DFT results

- CdSnCl6 (space group R-3), neutral Sn interstitial, 32-atom cell, from the pure elements: vdW-DF (remark: doubtful: it includes the strain energy of another functional's geometry) energy of formation 0.11 eV
- BaSr2Ti3O9 (space group #123), neutral O vacancy defect (site 4 of 4), 30-atom cell, from the pure elements: PBEsol (remark: doubtful: the cell's symmetry or starting geometry may have kept it from a lower structure) energy of formation 5.34 eV
- Pd9AuIn2 (space group #123), neutral In vacancy defect, 24-atom cell, from the pure elements: SCAN+rVV10 (remark: doubtful: it includes the strain energy of another functional's geometry) energy of formation 3.67 eV
- Cd7HgS7Se (space group #160), neutral Cd vacancy defect (site 7 of 7), 48-atom cell, from the pure elements: r2SCAN+D4 (remark: doubtful: it includes the strain energy of another functional's geometry) energy of formation 4.62 eV